First-principles data

According to ωB97X-D3(BJ), the exchange reaction InH₂(CH₃)(g) + AlH₃(g) → InH₃(g) + AlH₂(CH₃)(g) has a reacting In-C bond length in reactant 1 of 2.14 Å, a Mayer bond order of the first reactant's reacting indium–carbon bond of 1.02, a Hirshfeld atomic charge on indium in reactant 1 of 0.50 e, a length of the aluminum–hydrogen bond that reacts in the second reactant of 1.59 Å, a second-reactant Mayer bond order for the Al–H bond that undergoes reaction of 0.95 and a Hirshfeld charge on Al in the second reactant of 0.49 e.